When one F atom replacing one O atom in amorphous In-Ga-Zn oxide (In:Ga:Zn atomic ratio 1:3:6) (O site originally coordinated by three In (2.12, 2.29, 2.41 Å) and one Zn (2.15 Å)) is calculated with HSE06 (relaxed in HSE06) (remark: a learned potential made the glass; not checked against measurements; one site in one model), the Fermi level, counted upwards from the conduction band minimum, at which the ion takes two electrons and parts into a neutral O vacancy and a distant ion (charge +1) is 0.39 eV.
When one F atom replacing one O atom in amorphous In-Ga-Zn oxide (In:Ga:Zn atomic ratio 2:1:2) (O site, originally CN = 3 with r(O–Ga) = 1.82, 1.85 Å and r(O–Zn) = 1.98 Å) is calculated with HISS (remark: a learned potential made the glass; not checked against measurements; one site in one model), the Fermi level, counted upwards from the conduction band minimum, at which the ion takes two electrons and parts into a neutral O vacancy and a distant ion (charge +1) is 0.53 eV.